Computed values

With DFT (r2SCAN), we obtain for Mg2Pd3Ag2 in R-3m a distance between the nearest magnesium and palladium atoms of 2.58 Å and a distance between the nearest palladium and silver atoms of 2.72 Å.
Calculations on Bi2RhCa in Cmcm with r2SCAN+rVV10 yield a distance between the nearest rhodium and bismuth atoms of 2.80 Å and a distance between the nearest calcium and rhodium atoms of 3.14 Å.
Calculations on CuNi3Sr3 in Cmcm with DFT (r2SCAN) yield a minimum Ni–Ni interatomic distance of 2.45 Å, a distance between the nearest nickel and copper atoms of 2.51 Å and a distance between the nearest strontium and nickel atoms of 2.89 Å.
Calculations on Ag5BS4 in Pmmn with DFT (r2SCAN) yield a distance between the nearest boron and sulfur atoms of 1.93 Å and a distance between the nearest silver and sulfur atoms of 2.47 Å.
With DFT (r2SCAN), we obtain for TbCe3La4N8 in R-3m a distance between the nearest cerium and nitrogen atoms of 2.52 Å, a distance between the nearest terbium and nitrogen atoms of 2.52 Å and a distance between the nearest lanthanum and nitrogen atoms of 2.64 Å.
Calculations on AgNaK2Cl4 in Imma with r2SCAN+rVV10 yield a distance between the nearest silver and chlorine atoms of 2.81 Å, a distance between the nearest sodium and chlorine atoms of 2.82 Å and a distance between the nearest potassium and chlorine atoms of 3.05 Å.
Calculations on BaPt2BiAs in P21/m with DFT (r2SCAN) yield a distance between the nearest platinum and arsenic atoms of 2.44 Å, a distance between the nearest platinum and bismuth atoms of 2.78 Å and a distance between the nearest barium and platinum atoms of 3.14 Å.
Calculations on BeLiKS2 in I-4m2 with DFT (r2SCAN) yield a distance between the nearest beryllium and sulfur atoms of 2.24 Å, a distance between the nearest lithium and sulfur atoms of 2.24 Å and a distance between the nearest potassium and sulfur atoms of 3.33 Å.